| crystal | symmetry | system | functional | remark | result |
|---|---|---|---|---|---|
| Ga4PAs3 | R3m, #160 | -4.5% [0001] uniaxial strain, lateral dimensions fixed | PW91 | - | hole eff. mass (directional harmonic avg.) 0.136 mₑ |
| InGaNSb | Pmc2_1, #26 | uniaxially strained by +1% along [001] | DFT (LDA) | - | V/N 21 Å³ per atom |
| Ge2Ga2S5 | P-3m1, #164 | - | MACE-MPA-0 (machine-learned potential) | doubtful: it includes the strain energy of another functional's geometry | formation energy from the elements -0.4 eV per atom |
| Mn3AgN | P-4m2, #115 | -0.5% biaxial strain parallel to (001) | DFT (PBE) | - | lattice constant a 3.985 angstrom; cell length c 3.893 angstrom; mass per unit volume 7.699 g/cm3; ⟨d_NN⟩ 2.123 angstrom; shortest Mn–neighbor distance in the first coordination shell 1.946 angstrom; distance from manganese to the furthest atom in its first coordination sphere 1.994 angstrom |
| Ta2WMo2 | I4mm | -1.5% biaxial strain in the (001) plane | PET-OMat-S (machine-learned potential) | - | V/N 16 Å³ per atom |
| SnPbSSe | - | two-dimensional (2D) nanosheet, biaxial in-plane strain ε = +1.5% | DFT (PBE) | doubtful | CBM depth below vacuum 2.9 eV |
| ZrSnS4 | - | two-dimensional (2D) nanosheet | DFT (PBEsol) | doubtful: the gap is so narrow that the bands may be crossed or inverted | calculated minimum direct band gap 0.669 eV |
| BiTeF | P6_3mc, #186 | - | PET-MAD-S 1.6+D3(BJ) (machine-learned potential) | - | VRH shear modulus G 10.23 GPa; E_VRH 27.66 GPa; elastic stiffness coefficient c11 78.58 GPa; elastic stiffness coefficient c12 31.46 GPa; elastic stiffness coefficient c13 16.83 GPa; elastic stiffness coefficient c33 30.78 GPa |